Hf3ZrNb2N6 (space group P-6m2), neutral Hf vacancy (site 2 of 2), 48-atom cell, from the pure elements
functional: r2SCAN+SOC
formation energy: 3.25 eV

hexagonal Nb4AuZnC2 (space group P-6m2), neutral antisite niobium on the gold sublattice, 32-atom cell, from the pure elements
functional: DFT-r2SCAN
formation energy: 0.61 eV

Ba4Rh2AuZn (space group P-6m2), neutral Zn vacancy, 32-atom cell, from the pure elements
functional: DFT-PBEsol
formation energy: 0.99 eV

Nb2RuPd5 (space group Pbam), neutral Pd vacancy (site 2 of 3), 32-atom cell, from the pure elements
functional: r2SCAN-L
remark: doubtful: it includes the strain energy of another functional's geometry
formation energy: 1.86 eV

orthorhombic Au2Cu3Zn3 (space group Pmmm), neutral carbon interstitial, 32-atom cell, from the pure elements
functional: DFT-PBEsol
formation energy: 2.82 eV

monoclinic Ga2Al2P3As (space group Pm), neutral arsenic vacancy defect, 32-atom cell, from the pure elements
functional: DFT-HSE06
remark: doubtful: it includes the strain energy of another functional's geometry
formation energy: 4.07 eV

RuIrO4 (space group Cmmm), neutral Ru-on-Ir antisite, 24-atom cell, from the pure elements
functional: MACE-MPA-0 (machine-learned potential)
formation energy: -0.66 eV

rhombohedral Sc4Rh2PdZn (space group R-3m), neutral antisite rhodium on the palladium sublattice, 32-atom cell, from the pure elements
functional: r2SCAN+SOC
remark: doubtful: it includes the strain energy of another functional's geometry
formation energy: -0.35 eV

Ca8Bi5S (space group I-4), neutral Ca vacancy (9-fold site), 28-atom cell, from the pure elements
functional: DFT-r2SCAN
formation energy: 2.47 eV

tetragonal Zr2Cu2GeSiP2 (space group P-4m2), neutral zirconium self-interstitial, 32-atom cell, from the pure elements
functional: vdW-DF2
remark: doubtful: it includes the strain energy of another functional's geometry
formation energy: 6.65 eV

HfZrTiTe6 (space group P3m1), neutral Zr interstitial, 36-atom cell, from the pure elements
functional: r2SCAN+D3(BJ)
formation energy: -1.06 eV

orthorhombic Ca3Ag2Zn (space group Cmmm), neutral hydrogen interstitial, 24-atom cell, from the pure elements
functional: vdW-DF-cx
remark: doubtful: it includes the strain energy of another functional's geometry
formation energy: -0.47 eV